Computed values

r2SCAN+rVV10 run on monoclinic C₁₈H₁₂N₂O₂Pt (No. 14) finished: minimum H–C interatomic distance = 1.08 angstrom, minimum C–O interatomic distance = 1.32 angstrom, minimum N–C interatomic distance = 1.33 angstrom, shortest C–C distance = 1.37 angstrom, minimum N–Pt interatomic distance = 1.99 angstrom
r2SCAN+rVV10 run on orthorhombic KPSeS₂ (No. 71) finished: volume = 26 A^3/atom
r2SCAN+U run on triclinic barium titanium oxide BaTi₁₀O₂₀ (No. 2) finished: average Bader charge of Ba = 1.73 e, average Bader charge of Ti = 2.33 e, average Bader charge of O = -1.25 e
r2SCAN meta-GGA run on tetragonal scandium zirconium sulfide ScZrS (No. 129) finished: volume-specific absorption cross-section σ_abs/V of a small sphere in H₂O (400–700 nm) = 22 μm²/μm³, volume-specific absorption cross-section σ_abs/V of a small sphere in H₂O (700–1350 nm) = 8.9 μm²/μm³
r2SCAN+rVV10 run on C18H14N4 (P-1) finished: B0 = 15 GPa
r2SCAN meta-GGA run on Y2FeCoGe2C (Cm) finished: plasma energy ħω_p = 1.95 eV, root-mean-square Fermi velocity = 2.34 ×10⁵ m/s, ρ·λ = 34.0 ×10⁻¹⁶ Ω m², lowest plasma frequency ωp = 1.59 eV, largest principal plasma frequency = 2.17 eV, ρ0λ along the best axis = 27.9 ×10⁻¹⁶ Ω m²
r2SCAN+rVV10 run on GeSeBr (C2/m) finished: VB1–VB2 splitting = 0.71 eV
r2SCAN meta-GGA run on tetragonal intermetallic MgTi₂Pt₂ (No. 127) finished: density of states at the Fermi level = 0.46 per eV per atom
r2SCAN meta-GGA run on La2PdGa10 (I4/mmm) finished: 4s orbital population per Ga atom (occupied states) = 1.0, centroid of the occupied Ga 4s PDOS (EF = 0) = -6.91 eV, 4p orbital population per Ga atom (occupied states) = 2.0, centroid of the occupied Ga 4p PDOS (EF = 0) = -3.69 eV
r2SCAN meta-GGA run on monoclinic intermetallic Ta₄Nb₅Rh₂ (No. 12) finished: real relative permittivity (n² − k²) at 633 nm = -11, ε2 at 633 nm = 31
r2SCAN meta-GGA run on Ca12Zn6Sn (Im-3) finished: average Bader volume of Ca = 18.7 Å3, average Bader volume of Zn = 43.6 Å3, average Bader volume of Sn = 69.5 Å3
r2SCAN meta-GGA run on hexagonal Sc₄SnN₂S (No. 187) finished: mean ε2 over 800–2500 nm (interband only, no Drude term) = 22